DFT results

Calculations on Ca2Ag2Au15 (space group R-3m) with r²SCAN yield a plasma energy of 5.07 eV, an rms band velocity at the Fermi level of 8.52 ×10⁵ m/s, a figure of merit ρ0λ of 17.2 ×10⁻¹⁶ Ω m², a lowest free-carrier plasma energy of 4.65 eV, a Drude plasma energy (maximum over directions) of 5.82 eV and a ρλ product along the best axis of 13.6 ×10⁻¹⁶ Ω m².
Calculations on LaNi9Zn2 (space group P4/mbm) with r²SCAN yield a V/N of 12.8 Å³/atom.
Calculations on Lu₂Ge₂O₇ (space group C2/m, No. 12) with r²SCAN yield a bulk/shear modulus ratio of 2.56, a compressional wave velocity of 5.66 km/s, a shear wave velocity of 2.87 km/s, a Debye-averaged speed of sound of 3.22 km/s, a θ_Debye of 402 K and a minimum phonon thermal conductivity of 1.1 W m⁻¹ K⁻¹.
With r²SCAN, we obtain for TiNb12In3 (space group Pmmm) a V/N of 18.5 Å³/atom.
With r²SCAN+rVV10, we obtain for TaBSe (space group R3̄m, No. 166) an interband contribution to ε2 at 0.5 eV of 21, an interband contribution to ε2 at 0.75 eV of 17, an interband contribution to ε2 at 1 eV of 16, an interband contribution to ε2 at 1.25 eV of 13, an interband contribution to ε2 at 1.5 eV of 11 and an interband contribution to ε2 at 2 eV of 11.
With r²SCAN, we obtain for AgTi₄S₈ (space group R3̄m, No. 166) an average volume of silver atoms by Bader partitioning of 19.2 Å³, an average volume of titanium atoms by Bader partitioning of 8.8 Å³ and an average volume of sulfur atoms by Bader partitioning of 26.5 Å³.
Calculations on MoCr (space group Pm3̄m, No. 221) with r²SCAN yield an enthalpy of formation of 0.18 eV per atom.
With r²SCAN, we obtain for Y3Mg3RhCuGa (space group P-6) a reflectivity at 450 nm of 60 %, a reflectivity at 550 nm of 64 %, a reflectivity at 633 nm of 59 % and a reflectivity at 650 nm of 58 %.
Calculations on SrMg₂Ge (space group P4/nmm, No. 129) with r²SCAN yield an electric field gradient Vzz at Sr of 4.49 ×10²¹ V/m², a ηQ(Sr) of 0.00, a magnitude of e²qQ/h at the Sr site of 33.1 MHz, a highest ν_NQR(Sr) of 5.52 MHz, an electric field gradient Vzz at Ge of 7.12 ×10²¹ V/m² and a ηQ(Ge) of 0.00.
Calculations on MnCrV₄O₁₂ (space group P1, No. 1) with r²SCAN+U yield a magnitude of e²qQ/h at the Cr site of 13.7 MHz and a highest ν_NQR(Cr) of 7.00 MHz.
With r²SCAN+rVV10, we obtain for C₉H₉ClO₃ (space group P2₁, No. 4) a 11 component of the elastic stiffness tensor in Voigt notation of 14.9 GPa, a 12 component of the elastic stiffness tensor in Voigt notation of 6.4 GPa, a 13 component of the elastic stiffness tensor in Voigt notation of 11.3 GPa, a 22 component of the elastic stiffness tensor in Voigt notation of 20.3 GPa, a 23 component of the elastic stiffness tensor in Voigt notation of 8.3 GPa and a 33 component of the elastic stiffness tensor in Voigt notation of 25.1 GPa.
With r²SCAN+U, we obtain for Cs2UBr2Cl4 (space group I4/mmm) an effective hole mass parallel to the ab plane of 35 mₑ.
Calculations on HoPS (space group Pnma) with r²SCAN yield a bulk modulus B0 of 90 GPa.
With r²SCAN+U, we obtain for Bi2MnSnO6 (space group R3) a magnitude of the Mn spin magnetic moment with spin-orbit coupling of 4.17 μB.
Calculations on Fr2MnCl4 (space group I4/mmm) with r²SCAN+U+rVV10 yield a n(Mn 3d) per atom summed over filled states of 5.2, a centre of gravity of the occupied Mn 3d states with respect to the top of the valence band of -2.56 eV, a n(Cl 3p) per atom summed over filled states of 5.7 and a centre of gravity of the occupied Cl 3p states with respect to the top of the valence band of -1.69 eV.
Calculations on Ti₇As₄ (space group C2/m, No. 12) with r²SCAN yield an average volume of titanium atoms by Bader partitioning of 12.1 Å³ and an average volume of arsenic atoms by Bader partitioning of 23.3 Å³.